First-principles data

formula, symmetry, system, theory, result
ordered Zr0.25Ti0.75V2, Cm, -, r2SCAN, density of states at the Fermi energy 1.54 per eV per atom
Y4Zr3O12, P-1, -, r2SCAN, hull distance 7 meV/atom; E_coh 7.40 eV atom⁻¹; crystal density 5.45 g/cm3
CoIr3Si2, Pmc21, -, HSE06, theoretical band gap 0.00 eV
Sr3CrSn2O9, C2/m, -, r²SCAN+U, linear pressure coefficient of Eg 4.0 meV/GPa; theoretical dE_g/d ln V -0.68 eV; theoretical V(∂Eg^dir/∂V) -0.70 eV; volume scaling exponent of the magnetic moment 0.47; K 171 GPa
K3Ce2YS6, C2/m, -, r²SCAN+rVV10, n-type DOS effective mass 1.5 m0; effective DOS Nc (T = 300 K) 4.5e+19 cm⁻³; gap to the next-higher conduction band in the same spin channel 0.06 eV; absolute energy difference between the majority- and minority-spin conduction band edges 0.12 eV; hole DOS effective mass 14 m0; valence band effective density of states Nv at 300 K 1.3e+21 cm⁻³
Hf2Ru5ZnB2, P4/mbm, -, r2SCAN, magnitude of e²qQ/h at the Zn site 3.23 MHz; maximum zinc nuclear quadrupole resonance (NQR) frequency 0.968 MHz; principal EFG component Vzz at the B site 0.21 ×10²¹ V/m²; EFG asymmetry (B) 0.18; magnitude of e²qQ/h at the B site 0.203 MHz; maximum boron nuclear quadrupole resonance (NQR) frequency 0.102 MHz
CuMg2WO6, P2_1/c, -, HSE06, theoretical smallest direct gap 3.49 eV; theoretical fundamental gap including spin–orbit effects 3.43 eV
Zr2RuPdSb2, I-42d, -, r2SCAN, electron effective mass m* 0.87 m0
Pd8Cu2Sb, C2/m, -, r2SCAN, interband imaginary permittivity ε″ at 3 eV 11; interband imaginary permittivity ε″ at 5 eV 5.5
LaNi3Cu9, C2/m, -, r2SCAN, mean atomic volume 13.0 Å3/atom
TlPuS2, R-3m, -, r²SCAN+rVV10, mean atomic volume 26.9 Å3/atom
HfIrGa2, Cmcm, 193Ir Mössbauer spectrum, r2SCAN, isomeric shift of iridium referred to Ir metal 0.39 mm/s
Y4MgZn2Al, R-3m, -, r2SCAN, mean atomic volume 24.1 Å3/atom
Pd2AgAu, I4/mmm, -, r2SCAN, interband imaginary permittivity ε″ at 3 eV 11; interband imaginary permittivity ε″ at 5 eV 5.0
ZnGa2Te4, I-42m, -, r²SCAN+rVV10 shifted to the HSE06 gap, refractive index perpendicular to the c axis at 589 nm 3.47; refractive index along the c axis at 589 nm 3.51
HfNbNi2Si4, P4mm, -, r2SCAN, magnitude of e²qQ/h at the Nb site 31.2 MHz; maximum niobium nuclear quadrupole resonance (NQR) frequency 5.21 MHz; principal EFG component Vzz at the Ni site -1.00 ×10²¹ V/m²; EFG asymmetry (Ni) 0.26; magnitude of e²qQ/h at the Ni site 3.93 MHz; maximum nickel nuclear quadrupole resonance (NQR) frequency 1.98 MHz
CoCr(BO3)2, R-3, -, r²SCAN+U, net magnetization 0.00 μB per atom
Rb2PaU2Se6, C2/m, -, r²SCAN+rVV10, net magnetization 0.64 μB per atom
CeTb2YN4, P2/m, -, r2SCAN, mean atomic volume 15.2 Å3/atom
Li3PrSb2, P-3m1, -, r2SCAN, wavelength of the dip in R(λ) 520 nm; dip reflectance 36 %
BaCuBS3, C2/m, -, r2SCAN, incompressibility 34 GPa
FeNi14Pd, Amm2, -, r2SCAN, Fe magnetic moment 3.18 μ_B; Pd magnetic moment 0.31 μ_B
Ba2Rh2Sn3, C2/m, -, r2SCAN, "mean ε2 over 800–2500 nm (interband only, no Drude term) 21"
V4GaGeC2, P-6m2, -, r2SCAN, mean atomic volume 11.8 Å3/atom
Ti2TaAg, P4/mmm, -, r2SCAN, Drude plasma energy ħΩ_p 3.48 eV; root-mean-square Fermi velocity 3.40 ×10⁵ m/s; ρ0 × λ 14.7 ×10⁻¹⁶ Ω m²; min. plasma freq. 2.49 eV; largest principal plasma frequency 3.89 eV; resistivity scaling figure of merit ρλ for the best axis 11.9 ×10⁻¹⁶ Ω m²
Ti6PtGa, Pm-3, -, r2SCAN, volume-normalised absorption cross-section of a small spherical particle in water over 400–700 nm 17 μm²/μm³; volume-normalised absorption cross-section of a small spherical particle in water over 700–1350 nm 3.2 μm²/μm³
Y3Co4Ga2, C2/m, -, r2SCAN, density of states at the Fermi energy 0.54 per eV per atom
Ni3IrCu2, Fddd, -, r2SCAN, Ni-projected spin moment magnitude from a calculation with spin-orbit coupling 0.67 μ_B; Ir-projected spin moment magnitude from a calculation with spin-orbit coupling 0.64 μ_B; spin contribution to the total magnetic moment with SOC 2.58 μB per formula unit
Ni12Ge3Sb, P4/mmm, -, r2SCAN, Drude plasma energy ħΩ_p 2.19 eV; root-mean-square Fermi velocity 2.73 ×10⁵ m/s; ρ0 × λ 30.1 ×10⁻¹⁶ Ω m²; min. plasma freq. 1.85 eV; largest principal plasma frequency 2.33 eV; resistivity scaling figure of merit ρλ for the best axis 26.2 ×10⁻¹⁶ Ω m²
ordered RhSn0.75Ge0.25, Pm, -, r2SCAN, mean atomic volume 17.9 Å3/atom
Cu2Co3O8, P-1, -, r²SCAN+U, incompressibility 208 GPa
CaLa2ScBi4, P2/m, -, r²SCAN+rVV10, real part ε1 of the complex permittivity for 633 nm light 5.3; imaginary relative permittivity (2nk) at 633 nm 8.1